Computed values

Ga3Al2B3P8 (space group P222), neutral vacant P site (next to 1 B), 32-atom supercell by vdW-DF2 (remark: doubtful: the moment doesn't fit the electron count, so bands are partly filled on this k-mesh) → total spin magnetic moment of the cell 0.815 μ_B, maximum atom-resolved spin moment 0.108 μ_B
Ca2MgAsSb (space group Cmc21), (100) surface, 8.8 Å film by MS0 (remark: doubtful: it includes the strain energy of another functional's geometry) → surface energy γ 0.87 J m-2
RbKFe2Se4 (space group C2), Sb substituting for Se (5-fold site), 1 in 16 by r2SCAN+rVV10 → total spin magnetic moment of the cell 1 μ_B, maximum atom-resolved spin moment 3.400 μ_B
TiAu2Zn2(001) surface (space group Cmcm), 6.5 Å thick film by BEEF-vdW → density of states within about 0.2 eV of the Fermi energy 0.798 states/eV per atom
DyNi2Ge2 (space group I4/mmm), (100) surface, 4.0 Å film by PET-OMat-S (machine-learned potential) → surface energy γ 1.22 J m-2
BaAu4Bi (space group F-43m) by HSE06 → VRH Poisson's ratio 0.371
NiPdTl12 (space group I4/mmm) by PBEsol → density of states within about 0.4 eV of the Fermi energy 0.495 states/eV per atom, frequency of the highest optical mode at Γ in the computed cell 125.5 cm^-1
TaWAl6 (space group Cmmm) by RPA@r2SCAN → alloy formation enthalpy from the I4/mmm parent compounds TaAl3 and WAl3 -4.325 meV atom⁻¹
HfSi2 (space group C2/c), Sb substituting for Si (next to 4 Hf and 4 Si), 1 in 20 by PET-OMat-S (machine-learned potential) → energy of substitution 0.86 eV
AlTaSeS3 (space group C2/m) by r2SCAN+D3(BJ) → volume per atom 20.9 A^3/atom
Lu2Cu2In(100) surface (space group P4/mbm), 10.9 Å thick film by PBEsol → work function 3.43 eV
Sr4Zn3Si (space group Pmm2), neutral H interstitial, 32-atom supercell by r2SCAN+rVV10 → density of states within about 0.4 eV of the Fermi energy 0.644 states/eV per atom
CrTa2NbC4 (space group R3m), Zr-for-Nb substitution, substitution level 1/4 by PBEsol → energy of substitution -0.61 eV
B11 TiAu (space group P4/nmm), Cd-for-Au substitution, substitution level 1/16 by MS0 (remark: doubtful: it includes the strain energy of another functional's geometry) → energy of substitution 0.93 eV
HfTi2C (space group Cmmm) by r2SCAN → formation energy per atom -0.54 eV/atom
Pb4S2SeTe (space group Pm) by SG4 → computed largest spacing between adjacent energy levels near the Fermi level 0.264 eV, computed E_gap (HOMO-LUMO) 0.264 eV
Zr2PtPdGa2 (space group P-6m2) by PBEsol → formation energy per atom -0.87 eV/atom
Hf5Co4Zn(110) surface (space group P4/mmm), 8.9 Å thick film by HISS → density of states within about 0.2 eV of the Fermi energy 0.344 states/eV per atom, spin polarization near E_F 42.09 %, maximum atom-resolved spin moment 1.733 μ_B
CuAgAl2S2Te2 (space group P1) by GAM (remark: doubtful) → hole effective mass (harmonic mean over directions) 0.511 m_0
CsCuBr3 (space group I4/mmm) by TM (remark: doubtful: the gap is so narrow that the bands may be inverted) → electron effective mass 0.23 m_0
Ba2Au (space group I4/mmm) by SOGGA → density of states within about 0.4 eV of the Fermi energy 0.945 states/eV per atom
Cu4Al, (110) surface slab, parent-cubic {210} orientation, with a thickness of about 12 Å by HISS → density of states within about 0.2 eV of the Fermi energy 0.229 states/eV per atom
ordered ScTe0.5Se0.5(11-20) surface (space group R-3m), 13.8 Å thick film by PBEsol → surface energy γ 0.88 J m-2
SnSi2N4 (space group Pm), Sb-for-Si substitution (site 3 of 4), substitution level 1/8 by MS2 → computed largest spacing between adjacent energy levels near the Fermi level 0.634 eV, computed E_gap (HOMO-LUMO) 0.445 eV